Calculated properties

TaWMo2Ge4Si4 (Imm2) was studied in LDA (remark: doubtful: it includes the strain energy of another functional's geometry), where its energy of mixing from WMoGe2Si2 and TaMoGe2Si2 in the Amm2 structure equals 0.802 meV/atom.